Simulation summary

| compound | functional | W-N distance in the transition state (breaking bond) [Å] | magnitude of the transition state's imaginary frequency (rigid slab) [cm-1] | net Bader charge on the adsorbate in the transition state [e] | zero-point correction to the forward barrier [eV] |
|---|---|---|---|---|---|
| reaction W((CH3)3CN)(N(CH3)2)* → W((CH3)3CN)* + N(CH3)2* on W(110) | rev-vdW-DF2 | 3.02 | 199 | -0.98 | -0.05 |